ZnSe (zinc selenide), vacancy on the Se sublattice (VSe), most stable geometry for each charge state; r2SCAN meta-GGA (remark: not checked against measurements); relaxation volume ΔV_rel of the 0 charge state: -25.0 Å3; slope of the defect formation energy versus biaxial strain in the (001) plane (tensile positive) for charge state 0: 84 meV/%; dE_f/dε for uniaxial stress ∥ [110] (ε > 0 in tension, q = 0, min. over orientations): 16 meV/%; highest slope of formation energy vs. tensile strain among defect orientations, uniaxial stress along [110], charge 0: 69 meV/%
4H-SiC, C–Si complex (CSi–SiC), most stable geometry for each charge state; HSE06 hybrid DFT (remark: not checked against measurements); relaxation volume ΔV_rel of the 0 charge state: 4.4 Å3; slope of the defect formation energy versus biaxial strain in the (001) plane (tensile positive) for charge state 0: -113 meV/%; dE_f/dε for uniaxial stress ∥ [100] (ε > 0 in tension, q = 0, min. over orientations): -48 meV/%; highest slope of formation energy vs. tensile strain among defect orientations, uniaxial stress along [100], charge 0: -39 meV/%
ordered Hf0.5Zr0.5O2 (Pc), W–vacancy complex (WHf–VO), ordered alloy, lowest-energy configuration for each charge state; r2SCAN meta-GGA (remark: the spin is unsure; not checked against measurements); relaxation volume at charge +2, Fermi level at the top of the valence band: -5.4 Å3; relaxation volume for q = +2, E_F at the CBM: -1.2 Å3; gradient of formation energy against tensile biaxial strain, (001) plane, charge +2, p-type limit (E_F at VBM): 35 meV/%; ∂E_form/∂ε for [100] uniaxial loading with free lateral relaxation, tensile strain positive, charge +2, Fermi energy at the VBM: -34 meV/%
IrAl intermetallic (Pm-3m), I bound to the Ir vacancy, I coordinated by 8 Al and 6 Ir; r2SCAN meta-GGA (remark: the real crystal is probably full of vacancies, unlike this ideal one; rough, from a coarse k-mesh); relaxation volume: 15.9 Å3
rhombohedral perovskite LaAlO3, Ca–H complex (Ca_La–H_i), most stable geometry for each charge state; HSE06 hybrid DFT (remark: rough, as the host's stress is far from linear; not checked against measurements); relaxation volume at charge +1, Fermi level at the top of the valence band: 2.0 Å3; relaxation volume for q = +1, E_F at the CBM: 0.6 Å3
diamond-cubic Ge (Fd-3m), N on Ge's site next to a vacancy of Ge, in its lowest form at each charge; DD-r2SCAN; relaxation volume at charge -2, Fermi level at the top of the valence band: -33.4 Å3; relaxation volume for q = -2, E_F at the CBM: -48.9 Å3; (dE_f/dε_∥)_min over orientations, (001) biaxial strain, tension positive, q = -2, E_F = E_VBM: 177 meV/%; maximum dE_f/dε over defect orientations for biaxial tensile strain in the (001) plane, q = -2, E_F at the VBM: 247 meV/%; minimum ∂E_form/∂ε over orientations, uniaxial tension along [110] with lateral relaxation, charge state -2, Fermi level at E_v: 37 meV/%; max ∂E_form/∂ε for [110] uniaxial stress, tension positive, maximum taken over orientations, charge state q = -2, ε_F = VBM: 205 meV/%
monoclinic HfO2, C–Sn complex (CO–SnHf), most stable geometry for each charge state; r2SCAN meta-GGA (remark: not checked against measurements); relaxation volume at charge +2, Fermi level at the top of the valence band: 6.2 Å3; relaxation volume for q = +2, E_F at the CBM: 8.0 Å3; gradient of formation energy against tensile biaxial strain, (001) plane, charge +2, p-type limit (E_F at VBM): -77 meV/%; ∂E_form/∂ε for [100] uniaxial loading with free lateral relaxation, tensile strain positive, charge +2, Fermi energy at the VBM: 113 meV/%
rutile GeO2, As–N complex (AsGe–NO), most stable geometry for each charge state; HSE06 hybrid DFT (remark: not checked against measurements); relaxation volume at charge +1, Fermi level at the top of the valence band: 1.1 Å3; relaxation volume for q = +1, E_F at the CBM: 9.6 Å3
Cu2O (copper oxide) (Pn-3m), Mg–Na complex (MgCu–NaCu), most stable geometry for each charge state; HSE06 hybrid DFT (remark: not checked against measurements); relaxation volume at charge +1, Fermi level at the top of the valence band: -11.1 Å3; relaxation volume for q = +1, E_F at the CBM: -7.3 Å3; (dE_f/dε_∥)_min over orientations, (001) biaxial strain, tension positive, q = +1, E_F = E_VBM: -12 meV/%; maximum dE_f/dε over defect orientations for biaxial tensile strain in the (001) plane, q = +1, E_F at the VBM: 95 meV/%; minimum ∂E_form/∂ε over orientations, uniaxial tension along [110] with lateral relaxation, charge state +1, Fermi level at E_v: -9 meV/%; max ∂E_form/∂ε for [110] uniaxial stress, tension positive, maximum taken over orientations, charge state q = +1, ε_F = VBM: 51 meV/%
MgO (Fm-3m), Ga on Mg's site next to interstitial H, in its lowest form at each charge; r2SCAN meta-GGA (remark: not checked against measurements); relaxation volume ΔV_rel of the 0 charge state: 11.7 Å3; slope of the defect formation energy versus biaxial strain in the (001) plane (tensile positive) for charge state 0: -169 meV/%; dE_f/dε for uniaxial stress ∥ [110] (ε > 0 in tension, q = 0, min. over orientations): -103 meV/%; highest slope of formation energy vs. tensile strain among defect orientations, uniaxial stress along [110], charge 0: -57 meV/%
α-CaF2, O–Y complex (OF–YCa), most stable geometry for each charge state; HSE06 hybrid DFT (remark: not checked against measurements); relaxation volume at charge +1, Fermi level at the top of the valence band: 2.0 Å3; relaxation volume for q = +1, E_F at the CBM: 14.2 Å3
InP (indium phosphide), C–C complex (CP–CP), most stable geometry for each charge state; DD-r2SCAN (remark: the pair may not be bound); relaxation volume at charge -2, Fermi level at the top of the valence band: -42.6 Å3; relaxation volume for q = -2, E_F at the CBM: -70.7 Å3; (dE_f/dε_∥)_min over orientations, (001) biaxial strain, tension positive, q = -2, E_F = E_VBM: 167 meV/%; maximum dE_f/dε over defect orientations for biaxial tensile strain in the (001) plane, q = -2, E_F at the VBM: 183 meV/%; minimum ∂E_form/∂ε over orientations, uniaxial tension along [110] with lateral relaxation, charge state -2, Fermi level at E_v: 82 meV/%; max ∂E_form/∂ε for [110] uniaxial stress, tension positive, maximum taken over orientations, charge state q = -2, ε_F = VBM: 99 meV/%
bixbyite In2O3 (Ia-3), Zn–H complex (Zn_In–H_i), most stable geometry for each charge state; HSE06 hybrid DFT (remark: not checked against measurements); relaxation volume ΔV_rel of the 0 charge state: -1.3 Å3; lowest (most negative or least positive) strain derivative of the formation energy among defect orientations, (001) biaxial tension, q = 0: -16 meV/%; (dE_f/dε_∥)_max over orientations, (001) biaxial strain, tension positive, q = 0: 71 meV/%; dE_f/dε for uniaxial stress ∥ [110] (ε > 0 in tension, q = 0, min. over orientations): -14 meV/%; highest slope of formation energy vs. tensile strain among defect orientations, uniaxial stress along [110], charge 0: 36 meV/%
ZnO (zinc oxide), Li–N complex (LiZn–NO), most stable geometry for each charge state; HSE06 hybrid DFT (remark: not checked against measurements); relaxation volume at charge -1, Fermi level at the top of the valence band: -0.6 Å3; relaxation volume for q = -1, E_F at the CBM: -3.2 Å3; gradient of formation energy against tensile biaxial strain, (001) plane, charge -1, p-type limit (E_F at VBM): -8 meV/%; ∂E_form/∂ε for [100] uniaxial loading with free lateral relaxation, tensile strain positive, charge -1, Fermi energy at the VBM: -2 meV/%
zinc-blende ZnS (F-43m), Sc on Zn's site, in its lowest form at each charge; DD-r2SCAN (remark: not checked against measurements); relaxation volume ΔV_rel of the 0 charge state: 12.2 Å3; lowest (most negative or least positive) strain derivative of the formation energy among defect orientations, (001) biaxial tension, q = 0: -58 meV/%; (dE_f/dε_∥)_max over orientations, (001) biaxial strain, tension positive, q = 0: -31 meV/%; dE_f/dε for uniaxial stress ∥ [110] (ε > 0 in tension, q = 0, min. over orientations): -30 meV/%; highest slope of formation energy vs. tensile strain among defect orientations, uniaxial stress along [110], charge 0: -16 meV/%
α-Al2O3 (R-3c), La–vacancy complex (LaAl–VO), most stable geometry for each charge state; HSE06 hybrid DFT (remark: not checked against measurements); relaxation volume ΔV_rel of the 0 charge state: 14.3 Å3; slope of the defect formation energy versus biaxial strain in the (001) plane (tensile positive) for charge state 0: -487 meV/%; dE_f/dε for uniaxial stress ∥ [100] (ε > 0 in tension, q = 0, min. over orientations): -175 meV/%; highest slope of formation energy vs. tensile strain among defect orientations, uniaxial stress along [100], charge 0: -166 meV/%
monoclinic Ga2O3, Li–Zr complex (LiGa–ZrGa), most stable geometry for each charge state; DD-r2SCAN (remark: not checked against measurements); relaxation volume at charge -1, Fermi level at the top of the valence band: 10.9 Å3; relaxation volume for q = -1, E_F at the CBM: 3.8 Å3; gradient of formation energy against tensile biaxial strain, (001) plane, charge -1, p-type limit (E_F at VBM): -172 meV/%; ∂E_form/∂ε for [100] uniaxial loading with free lateral relaxation, tensile strain positive, charge -1, Fermi energy at the VBM: -46 meV/%
monoclinic ZrO2 (P2_1/c), vanadium dopant on a Zr site, most stable geometry for each charge state; DD-r2SCAN (remark: not checked against measurements); relaxation volume at charge +1, Fermi level at the top of the valence band: -3.4 Å3; relaxation volume for q = +1, E_F at the CBM: -3.0 Å3; gradient of formation energy against tensile biaxial strain, (001) plane, charge +1, p-type limit (E_F at VBM): 221 meV/%; ∂E_form/∂ε for [100] uniaxial loading with free lateral relaxation, tensile strain positive, charge +1, Fermi energy at the VBM: 65 meV/%
GaAs (gallium arsenide), Se–vacancy complex (SeAs–VGa), most stable geometry for each charge state; r2SCAN meta-GGA; relaxation volume at charge -2, Fermi level at the top of the valence band: -12.7 Å3; relaxation volume for q = -2, E_F at the CBM: -48.1 Å3; gradient of formation energy against tensile biaxial strain, (001) plane, charge -2, p-type limit (E_F at VBM): 66 meV/%; minimum ∂E_form/∂ε over orientations, uniaxial tension along [110] with lateral relaxation, charge state -2, Fermi level at E_v: 31 meV/%; max ∂E_form/∂ε for [110] uniaxial stress, tension positive, maximum taken over orientations, charge state q = -2, ε_F = VBM: 34 meV/%
TiAl intermetallic (P4/mmm), Cl bound to the Ti vacancy, 4 Ti and 4 Al neighbouring Cl, after migration of one Al from its own sublattice to that of Ti; r2SCAN meta-GGA (remark: run without spin, though r2SCAN would give the crystal moments; rough, from a coarse k-mesh); relaxation volume: 5.2 Å3
rock salt ZrN (Fm-3m), Ag–vacancy complex (AgZr–VZr), at the lowest point of the migration energy curve; RPBE (remark: a rival form or path lies close; not checked against measurements); relaxation volume: -0.5 Å3
alpha-quartz SiO2, Zr–O complex (Zr_Si–O_i), most stable geometry for each charge state; HSE06 hybrid DFT (remark: not checked against measurements); relaxation volume at charge -1, Fermi level at the top of the valence band: 33.3 Å3; relaxation volume for q = -1, E_F at the CBM: 16.5 Å3
NbB2 (P6/mmm), H migration by the interstitial mechanism, at the highest saddle for diffusion within the (001) plane, H next to 2 B; r2SCAN meta-GGA (remark: the real crystal is probably full of vacancies, unlike this ideal one; rough, from a coarse k-mesh); relaxation volume: 3.2 Å3
wurtzite BeO (P6_3mc), F–vacancy complex (FO–VO), most stable geometry for each charge state; HSE06 hybrid DFT (remark: not checked against measurements); relaxation volume at charge -1, Fermi level at the top of the valence band: 4.4 Å3; relaxation volume for q = -1, E_F at the CBM: -3.6 Å3; gradient of formation energy against tensile biaxial strain, (001) plane, charge -1, p-type limit (E_F at VBM): 45 meV/%; minimum ∂E_form/∂ε over orientations, uniaxial tension along [100] with lateral relaxation, charge state -1, Fermi level at E_v: 16 meV/%; max ∂E_form/∂ε for [100] uniaxial stress, tension positive, maximum taken over orientations, charge state q = -1, ε_F = VBM: 18 meV/%
Ta4N3 (I4/mmm), interstitial H, most stable site, H next to 6 Ta; r2SCAN meta-GGA (remark: rough, from a coarse k-mesh); relaxation volume: 0.5 Å3
IrO2 (iridium oxide) (P4_2/mnm), interstitial Ar diffusion, at the energy maximum along the 3D migration pathway, 3 Ir and 6 O around Ar, host Ir pushed off regular sites; r2SCAN meta-GGA (remark: rough, from a coarse k-mesh); relaxation volume: 21.6 Å3
sinoite (Si2N2O), Al–N complex (AlSi–NO), most stable geometry for each charge state; DD-r2SCAN (remark: the pair may not be bound; not checked against measurements); relaxation volume at charge -1, Fermi level at the top of the valence band: 11.2 Å3; relaxation volume for q = -1, E_F at the CBM: 1.1 Å3
zircon (ZrSiO4), Be in an interstitial position (Be_i), at the lowest point of the migration energy curve; r2SCAN meta-GGA (remark: not checked against measurements); relaxation volume at charge +2, Fermi level at the top of the valence band: 4.0 Å3; relaxation volume for q = +2, E_F at the CBM: 12.8 Å3
beta-Si3N4 (P6_3/m), C–C complex (CN–CSi), most stable geometry for each charge state; r2SCAN meta-GGA (remark: not checked against measurements); relaxation volume ΔV_rel of the 0 charge state: -7.2 Å3
Pd (Fm-3m), interstitial I diffusion, at the energy maximum along the 3D migration pathway, I 8-fold coordinated by Pd, host Pd pushed off regular sites; r2SCAN meta-GGA (remark: run without spin, though r2SCAN would give the crystal moments; rough, from a coarse k-mesh); relaxation volume: 38.4 Å3
Ta5N6 (tantalum nitride) (P6_3/mcm), F bound to the N vacancy, F coordinated by 4 Ta and 4 N; r2SCAN meta-GGA (remark: the real crystal is probably full of vacancies, unlike this ideal one; rough, from a coarse k-mesh); relaxation volume: 1.2 Å3
diamond cubic Si (Fd-3m), Pt on Si's site next to S on Si's site, in its lowest form at each charge; r2SCAN meta-GGA; relaxation volume at charge +1, Fermi level at the top of the valence band: -3.8 Å3; relaxation volume for q = +1, E_F at the CBM: -6.6 Å3; (dE_f/dε_∥)_min over orientations, (001) biaxial strain, tension positive, q = +1, E_F = E_VBM: -18 meV/%; maximum dE_f/dε over defect orientations for biaxial tensile strain in the (001) plane, q = +1, E_F at the VBM: 53 meV/%; minimum ∂E_form/∂ε over orientations, uniaxial tension along [110] with lateral relaxation, charge state +1, Fermi level at E_v: -35 meV/%; max ∂E_form/∂ε for [110] uniaxial stress, tension positive, maximum taken over orientations, charge state q = +1, ε_F = VBM: 84 meV/%